## K3AuS2 (R-3c)
r2SCAN meta-GGA results
volume per atom: 32 A^3/atom

## Lu4InGaN6 (P2/m)
TPSSh results
computed E_gap: 1.7 eV